Within rev-vdW-DF2, substitutional Ga at a site 4.6 Å below the W(100) surface is found to have a height of Ga above the clean surface's top atoms of -4.65 Å, a displacement of Ga from the lattice site of 0.01 Å, a distance from Ga to the nearest W of 2.75 Å, a Bader charge of Ga of -0.04 e and a largest displacement of a host atom of 0.05 Å.

Ga substituting for one Si atom at a depth of 0.4 Å in Si-terminated TaSi2(10-12) was studied in rev-vdW-DF2, where its height of Ga above the clean surface's top atoms equals -0.18 Å, its displacement of Ga from the lattice site equals 0.20 Å, its distance from Ga to the nearest Si equals 2.61 Å, its distance from Ga to the nearest Ta equals 2.80 Å, its Bader charge of Ga equals -0.11 e and its largest displacement of a host atom equals 0.06 Å.

Within rev-vdW-DF2, Ga in place of one Cu atom 2.1 Å below the Cu(111) surface is found to have a height of Ga above the clean surface's top atoms of -2.05 Å, a displacement of Ga from the lattice site of 0.01 Å, a distance from Ga to the nearest Cu of 2.57 Å, a Bader charge of Ga of 0.29 e and a largest displacement of a host atom of 0.05 Å.

substitutional Ga at the W site 1.2 Å below the Si-terminated (112) surface of tetragonal WSi2 (Ga moves off-site on relaxation) was studied in rev-vdW-DF2, where its height of Ga above the clean surface's top atoms equals 0.77 Å, its displacement of Ga from the lattice site equals 2.02 Å, its distance from Ga to the nearest Si equals 2.55 Å, its Bader charge of Ga equals 0.21 e and its largest displacement of a host atom equals 1.04 Å.

substitutional Ga at a site 2.4 Å below the Al(111) surface was studied in rev-vdW-DF2, where its height of Ga above the clean surface's top atoms equals -2.39 Å, its displacement of Ga from the lattice site equals 0.01 Å, its distance from Ga to the nearest Al equals 2.85 Å, its Bader charge of Ga equals -0.69 e and its largest displacement of a host atom equals 0.03 Å.

Within rev-vdW-DF2, Si-terminated tetragonal MoSi2(112) with Ga substituted for one first-layer Si atom is found to have a height of Ga above the clean surface's top atoms of 0.17 Å, a displacement of Ga from the lattice site of 0.22 Å, a distance from Ga to the nearest Mo of 2.58 Å, a distance from Ga to the nearest Si of 2.62 Å, a Bader charge of Ga of 0.21 e and a largest displacement of a host atom of 0.06 Å.

Within rev-vdW-DF2, substitutional Ga at a site 0.7 Å below the Mo(111) surface is found to have a height of Ga above the clean surface's top atoms of -0.57 Å, a displacement of Ga from the lattice site of 0.16 Å, a distance from Ga to the nearest Mo of 2.69 Å, a Bader charge of Ga of -0.31 e and a largest displacement of a host atom of 0.07 Å.

Within rev-vdW-DF2, Al/Ni-terminated NiAl(110) with one Al atom 4.2 Å below the surface replaced by Ga is found to have a height of Ga above the clean surface's top atoms of -4.17 Å, a displacement of Ga from the lattice site of 0.00 Å, a distance from Ga to the nearest Ni of 2.48 Å, a distance from Ga to the nearest Al of 2.88 Å, a Bader charge of Ga of 0.17 e and a largest displacement of a host atom of 0.01 Å.

Within rev-vdW-DF2, Ga in place of one Si atom 0.3 Å below the Ni/Si-terminated NiSi(111) surface (axes b < a < c) is found to have a height of Ga above the clean surface's top atoms of -0.13 Å, a displacement of Ga from the lattice site of 0.16 Å, a distance from Ga to the nearest Ni of 2.36 Å, a distance from Ga to the nearest Si of 2.59 Å, a Bader charge of Ga of 0.31 e and a largest displacement of a host atom of 0.09 Å.

Within rev-vdW-DF2, one gallium atom incorporated on the scandium sublattice of Al3Sc at 4.9 Å below the Al/Sc-terminated (111) face is found to have a height of Ga above the clean surface's top atoms of -4.82 Å, a displacement of Ga from the lattice site of 0.10 Å, a distance from Ga to the nearest Al of 2.84 Å, a Bader charge of Ga of -0.47 e and a largest displacement of a host atom of 0.05 Å.

the δ-Ni2Si(100) slab in which one Ni atom 3.8 Å below the Ni-terminated surface is replaced by Ga (lattice constants ordered b < a < c, gallium displaced from the site upon relaxation) was studied in rev-vdW-DF2 (remark: a host atom moved far off its site), where its height of Ga above the clean surface's top atoms equals -1.80 Å, its displacement of Ga from the lattice site equals 2.00 Å, its distance from Ga to the nearest Ni equals 2.33 Å, its distance from Ga to the nearest Si equals 2.49 Å, its Bader charge of Ga equals 0.34 e and its largest displacement of a host atom equals 1.30 Å.

Within rev-vdW-DF2, the NbSi2(10-12) slab with one Ga atom substituted at the Nb site 1.2 Å below its Si-terminated surface is found to have a height of Ga above the clean surface's top atoms of -0.54 Å, a displacement of Ga from the lattice site of 0.72 Å, a distance from Ga to the nearest Si of 2.73 Å, a distance from Ga to the nearest Nb of 3.12 Å, a Bader charge of Ga of 0.21 e and a largest displacement of a host atom of 0.82 Å.